r2SCAN meta-GGA gives Pb on the Al site in Al2 Be1 N4 Si1 (space group I-42m) (1 in 16) a net spin moment of the cell of 1 μB and a largest spin moment on one atom of 0.164 μB.
GAM gives Ti substituting for In in In2S3 (space group R-3c) (1 in 16) a net spin moment of the cell of 0.926 μB and a largest spin moment on one atom of 0.803 μB.
DFT-LDA gives P on the Se site (site 3 of 5) in Ga7 In1 Se5 Te3 (space group P3m1) (1 in 15) (remark: doubtful) a net spin moment of the cell of 0.000 μB and a largest spin moment on one atom of 0.000 μB.
r²SCAN+rVV10 gives Bi on the Se site in Cs1 Ga1 Se2 (space group C2/c) (1 in 16) a net spin moment of the cell of 1 μB and a largest spin moment on one atom of 0.343 μB.
r2SCAN meta-GGA gives N substituting for O (site 2 of 6) in MgZnO2 (space group Pm) (1 in 16) a net spin moment of the cell of 1 μB.
r2SCAN meta-GGA predicts that Te on the Cl site (site 1 of 2) in Cl3 H1 Rb4 (space group Cmmm) (1 in 12) has a net spin moment of the cell of 0.999 μB and a largest spin moment on one atom of 0.422 μB.
DFT (PBEsol) predicts that a neutral vacant P site in ordered AlP<sub>0.5</sub>As<sub>0.5</sub> (space group P-4m2) (32-atom cell) (remark: doubtful: the moment doesn't fit the electron count, so bands are partly filled on this k-mesh) has a net spin moment of the cell of 0.706 μB and a largest spin moment on one atom of 0.031 μB.
BEEF-vdW gives Cu substituting for Cd (site 1 of 2) in Cd2Zn2Se3Te (space group R3m) (1 in 8) (remark: doubtful) a net spin moment of the cell of 0.259 μB and a largest spin moment on one atom of 0.070 μB.
DFT (PBEsol) predicts that Mn on the Be site in zincblende beryllium sulfide (space group F-43m) (1 in 27) has a net spin moment of the cell of 5 μB and a largest spin moment on one atom of 3.936 μB.
mBJ predicts that a neutral vacant Ti site (site 2 of 2) in Ge1 O8 Ti3 (space group Cmmm) (24-atom cell) has a net spin moment of the cell of 4 μB and a largest spin moment on one atom of 0.897 μB.
r2SCAN meta-GGA predicts that Li substituting for Sn in 4H-SnS2 (space group P63mc) (1 in 8) has a net spin moment of the cell of 3 μB and a largest spin moment on one atom of 0.308 μB.
r2SCAN meta-GGA gives Re on the Sr site (8-fold site) in strontium hafnate (space group Cmcm) (1 in 8) a net spin moment of the cell of 3 μB and a largest spin moment on one atom of 1.657 μB.
r2SCAN meta-GGA gives a neutral N vacancy (next to 2 S) in VS2N3Cl2 (space group P-1) (32-atom cell) a net spin moment of the cell of 1 μB and a largest spin moment on one atom of 0.731 μB.
r²SCAN+rVV10 predicts that a neutral Cd vacancy in CdOsF6 (space group R-3) (32-atom cell) has a net spin moment of the cell of 10 μB.
DFT (PBEsol) gives Au substituting for Sn in α-PbO2-type SnO2 (space group Pbcn) (25% Au) (remark: doubtful: the moment doesn't fit the electron count, so bands are partly filled on this k-mesh) a net spin moment of the cell of 0.516 μB and a largest spin moment on one atom of 0.192 μB.
r2SCAN meta-GGA predicts that Fe on the Si site in silica (space group P6<sub>3</sub>22) (1 in 12) has a net spin moment of the cell of 4 μB and a largest spin moment on one atom of 3.450 μB.
r2SCAN meta-GGA predicts that As on the S site (site 2 of 3) in Al1 P1 S3 Se1 (space group P1) (1 in 18) has a net spin moment of the cell of 1 μB and a largest spin moment on one atom of 0.374 μB.
r²SCAN+rVV10 gives Bi substituting for Sn in Sr4HgSn2 (space group R-3m) (1 in 8) (remark: doubtful) a net spin moment of the cell of 1 μB.
r2SCAN meta-GGA predicts that Pb on the Na site in Br4 In1 K2 Na1 (space group P2/m) (1 in 4) has a net spin moment of the cell of 1 μB and a largest spin moment on one atom of 0.407 μB.
r²SCAN+rVV10 predicts that Pt substituting for Cu in CuSiO3 (space group Pmma) (1 in 6) (remark: not the ground state) has a net spin moment of the cell of 5 μB and a largest spin moment on one atom of 0.729 μB.
HSE06 hybrid DFT predicts that Mg on the vanadium site in corundum-type vanadium sesquioxide (space group R-3c) (25% Mg) has a net spin moment of the cell of 5 μB and a largest spin moment on one atom of 1.687 μB.
r²SCAN+D3(BJ)-ATM gives a neutral vacant Ca site in Ca4 S1 Sb2 (space group I-42d) (28-atom cell) (remark: doubtful) a net spin moment of the cell of 0.446 μB and a largest spin moment on one atom of 0.189 μB.
r2SCAN meta-GGA gives neutral Ag on the Cu site (site 1 of 2) in Ag1 Cu4 F8 (space group C2/m) (26-atom cell) a net spin moment of the cell of 6 μB and a largest spin moment on one atom of 0.737 μB.
DFT (PBEsol) gives Sb on the Se site (site 2 of 2) in Pb8 S1 Se6 Te1 (space group Cmmm) (1 in 12) (remark: doubtful) a net spin moment of the cell of 0.229 μB and a largest spin moment on one atom of 0.057 μB.